- single Co adatom on Ru(0001) with Cr in a quarter of its top layer: PBEsol (remark: the added element's arrangement is assumed) distance to the nearest Cr atom (at its lowest site) 2.16 Å, height above the clean surface's outermost atom (at its lowest site) 1.56 Å, Bader charge (at its lowest site) -0.04 e, magnitude of its Hirshfeld spin moment (at its lowest site) 1.51 μB